First-principles data

Compound & Space group & Functional & Electrons per atom (filled shells, Sc 3d) & Band centre from the Fermi level (filled shells, Sc 3d) [eV] & Electrons per atom (filled shells, Nb 4d) & Band centre from the Fermi level (filled shells, Nb 4d) [eV] & Electrons per atom (filled shells, Co 3d) & Band centre from the Fermi level (filled shells, Co 3d) [eV] \\
\hline
Sc$_{4}$NbCo$_{5}$ & P4/mmm, No. 123 & r2SCAN meta-GGA & 2.0 & -1.73 & 4.4 & -2.78 & 7.8 & -1.95 \\